DFT results

Formula, System, Functional, Remark, ¹⁷O QCC (C_Q) [MHz], EFG asymmetry parameter η
InGaZnO4 in the amorphous state, "O atom (bonded to 2 Ga and 1 Zn; 2.84 Å from the defect) at an O vacancy (charge +2; the missing O was bonded to 1 In, 1 Ga and 1 Zn; nearest metals In at 1.7 Å, Zn at 2.1 Å, Zn at 3.0 Å, Ga at 3.1 Å and Ga at 3.4 Å)", r²SCAN, "such values missed their lab check; a learned potential made the glass; includes a lasting rearrangement of the glass; the sign means little, as η is near 1", -4.27, 0.99